First-principles data

RbAuF2 (space group P4/mmm) / r2SCAN meta-GGA / heat of formation -1.9 eV/atom
TiRuP (space group P-62m) / r2SCAN+rVV10 / heat of formation -1.1 eV/atom
Mn2FeF6 (space group C2/m) / DFT (PBE) / heat of formation -2.1 eV/atom
LuAuO2 (space group R-3m) / r2SCAN meta-GGA / heat of formation -2.4 eV/atom
cadmium metaphosphate (space group I4_122) / DFT (PBE) / heat of formation -1.9 eV/atom
LuCoH4 (space group Cmcm) / r2SCAN meta-GGA / heat of formation -0.4 eV/atom
Na2CdH4 (space group Pbam) / r2SCAN meta-GGA / heat of formation -0.1 eV/atom
NiTeS (space group P2_1) / r2SCAN+rVV10 / heat of formation -0.2 eV/atom
Na3Cu7S7 (space group R3m) / r2SCAN meta-GGA / heat of formation -0.6 eV/atom
T′-neodymium copper oxide (space group I4/mmm) / r2SCAN+rVV10 / heat of formation -2.9 eV/atom
Cs2CeI4Cl2 (space group I4/mmm) / r2SCAN meta-GGA / heat of formation -1.8 eV/atom
Cs2GaBi (space group C2/c) / DFT (PBE) / heat of formation -0.3 eV/atom
IrPS (space group P2_13) / r2SCAN meta-GGA / heat of formation -0.9 eV/atom
CaNd2S2F4 (space group I4/mmm) / DFT (PBE) / heat of formation -3.3 eV/atom
B3O4F (space group Pna2_1) / r2SCAN meta-GGA / heat of formation -2.6 eV/atom
Li3Si (space group Cm) / DFT (PBE) / heat of formation -0.2 eV/atom
Ni2CoAl (space group P4/mmm) / r2SCAN meta-GGA / heat of formation -0.3 eV/atom
CaSi3 (space group I4/mmm) / r2SCAN meta-GGA / heat of formation -0.2 eV/atom
PdPtB (space group Fdd2) / r2SCAN meta-GGA / heat of formation -0.3 eV/atom
chalcopyrite AgFeSe2 (space group I-42d) / r2SCAN+rVV10 / heat of formation -0.3 eV/atom
La4NiMn3O12 (space group C2/m) / r2SCAN+rVV10 / heat of formation -3.0 eV/atom
URuSi (space group Pnma), spin polarisation off / r2SCAN meta-GGA / heat of formation -0.6 eV/atom
Li5TaO5 (space group I-4) / r2SCAN meta-GGA / heat of formation -2.5 eV/atom
K4Ti2Ta2O11 (space group R-3m) / r2SCAN meta-GGA / heat of formation -2.9 eV/atom